DFT results

Formula, System, Method, Remark, r_Co–O (new bond in product 1) [Å], Mayer bond order of the new Co-O bond in the first product, Hirshfeld charge of Co in the first product [e]
gas-phase reaction CoCp2 + Si(OH)4 → Co(OSi(OH)3)Cp + CpH, "second reactant: a molecular model of a silanol, in a model with no Si-H; surface modeled: silica", ωB97X-D3(BJ), "the new group bends back onto the metal, which a surface may not allow", 1.91, 0.66, 0.38